{"compound": "HfS4Sc2", "space_group": "#65", "method": "SG4", "calculated electronic band gap [eV]": 0.00}